Simulation summary

Task: estimate the r²SCAN with HSE06 band edges result for Nb on Zn's site in MgZn7Se8 (F-43m) (an ordered alloy, on the 4b site with 4 Se neighbours at a mean 2.47 Å) (remark: a further charge may be stable).
Answer: lowest value of q among the stable charge states 0.00 e

Task: estimate the hybrid DFT (HSE06) result for Bi incorporated on the Mg sublattice in rutile MgF2 (#136).
Answer: lowest value of q among the stable charge states -3 e

Q: What does hybrid DFT (HSE06) give for Mn incorporated on the Mo sublattice in 3R-MoS2 (#160) (remark: a charge may not be stable; this method missed its lab check)?
A: The lowest value of q among the stable charge states is -2 e.

Task: estimate the r²SCAN+rVV10 with HSE06 band edges result for Ta incorporated on the Cd sublattice in sphalerite-type CdTe (remark: a further charge may be stable).
Answer: lowest value of q among the stable charge states 0.00 e

Q: What does hybrid DFT (HSE06) give for an interstitial H atom in t-Te (remark: a charge may not be stable; this method missed its lab check)?
A: The lowest value of q among the stable charge states is -1 e.

Task: estimate the DD-RSH-CAM result for Rh incorporated on the Mg sublattice in MgZn3Se4 (#215) (ordered phase of the alloy).
Answer: lowest value of q among the stable charge states -1 e

Task: estimate the DD-RSH-CAM result for Ru incorporated on the Si sublattice in zircon-type HfSiO4 (remark: a further charge may be stable).
Answer: lowest value of q among the stable charge states -4 e